Calculations on Ta₄N₅(100)/BaGeF₆(112̄0) with r²SCAN+rVV10 yield a shortest distance across of 2.16 Å and an interface dipole of 0.0493 eV. Calculations on Au(100) on LaSF(001) with r²SCAN+rVV10 with HSE06 band edges (remark: this method failed a lab check: a barrier's change between two metals on one substrate) yield an electron barrier of 0.0131 eV and a hole barrier of 2.34 eV.